DFT results

- La<sub>5</sub>YO<sub>9</sub> (lanthanum yttrium oxide) (P3m1, #156): PBE0@PBE computed bandgap energy 6.56 eV
- beta-yttrium disilicate, ε_[001] = +3%, uniaxial: rSCAN computed bandgap energy 5.44 eV
- ordered In<sub>0.25</sub>Ga<sub>0.75</sub>Se (P3m1, #156): GW (G₀W₀@PBEsol) computed bandgap energy 1.25 eV
- CaCo<sub>2</sub>ZrO<sub>6</sub> (calcium cobalt zirconium oxide) (R32, #155): DFT-r2SCAN computed bandgap energy 0.93 eV
- Ni<sub>6</sub>BSi<sub>2</sub> (P-62m, #189), uniaxially strained by +1.6% along [0001], zero transverse strain: DFT-PBEsol computed bandgap energy 0.00 eV
- ordered In<sub>0.5</sub>Ga<sub>0.5</sub>P (P3m1, #156): GW (G₀W₀@PBE) computed bandgap energy 1.38 eV [lab value: In0.5Ga0.5P (phase not stated): band gap = 1.8 eV]
- niobium pentoxide (I4/mmm, #139), at p = 7.5 GPa: HSE06@PBE computed bandgap energy 3.05 eV [lab value: Nb2O5 (phase not stated) at ambient pressure: band gap = 3.4 eV (approximate)]
- Au<sub>2</sub>P<sub>3</sub> (gold phosphide) (C2/m, #12), ε_[010] = +1.6%, uniaxial: LAK computed bandgap energy 0.36 eV